DFT results

gaseous MnCp(CO)(SMe2)⁻, quartet, in loosely held pieces, anion of: carbonyl(cyclopentadienyl)(dimethyl sulfide)manganese
functional: ωB97X-D3(BJ)
remark: a ground state's spin is unsure
Hirshfeld charge on the Mn atom: 0.04 e
Hirshfeld spin population on the Mn atom: 3.50